DFT results

Task: estimate the SG4 result for La4In4SeS (C2/m, monoclinic).
Answer: volume 27.3 Å³/atom

Q: What does DFT-LDA give for CrFeIr2 (I-4m2, tetragonal)?
A: The volume is 12.2 Å³/atom.